DFT results

pentatitanium trisilicide in P6₃/mcm, gold interstitial defect | optB86b-vdW on r2SCAN geometries (remark: not checked against measurements; it pushes an atom of Si off its site) | E_sol(Au) vs. bulk Au: 1.09 eV
NiSi in Pnma, In on Ni's site, rich limits set by the pure elements or spontaneous vacancies, ignoring other compounds | RPBE on r2SCAN geometries (remark: not checked against measurements) | dissolution energy of In from bulk In (Ni-rich): 3.90 eV | dissolution energy of In from bulk In (Si-rich): 2.97 eV
a-SiCN:H (39 at.% H, Si₃₆N₂₂C₂₈H₅₄), one CO2 molecule, min.-energy site, 1 cell, d(center–nearest atom) = 2.77 Å in pristine glass, min. contact d(O···H) = 2.52 Å | r2SCAN on r2SCAN+rVV10 geometries (remark: not checked against measurements; the glass is a bond-switching model; for the intact gas, which may also react with the glass) | solution energy (relative to the free gas, negative if bound): -0.18 eV
a-TiO₂, one H2 molecule, min.-energy site, 1 cell, d(center–nearest atom) = 2.29 Å in pristine glass, min. contact d(H···O) = 2.23 Å | r2SCAN+rVV10 (remark: not checked against measurements; a learned potential made the glass) | solution energy (relative to the free gas, negative if bound): 0.17 eV | ZPE correction to E_sol: 0.14 eV
molybdenum in Im-3m, copper on a lattice site | RPBE on r2SCAN geometries (remark: not checked against measurements) | E_sol(Cu) vs. bulk Cu: 1.05 eV
amorphous Y2O3, one H2O molecule, at one cell's lowest site, centred 2.41 Å from the nearest atom of the undisturbed glass, closest contact H to O 1.55 Å | rev-vdW-DF2 on r2SCAN+rVV10 geometries (remark: not checked against measurements; a learned potential made the glass; for the intact gas, which may also react with the glass) | solution energy (relative to the free gas, negative if bound): -0.91 eV
an extra Sr atom in organosilicate glass (SiCOH) with CH2 as a quarter of its bridges, charge 0, mean over cells' lowest sites | r2SCAN (remark: not checked against measurements; the glass is a bond-switching model) | incorporation energy with respect to bulk Sr: -0.03 eV | solution energy relative to a free strontium atom: -1.86 eV
vanadium aluminum carbide in P6₃/mmc, copper-on-vanadium substitution | RPBE on r2SCAN geometries (remark: not checked against measurements) | solution energy of Cu relative to bulk Cu and bulk V: 2.47 eV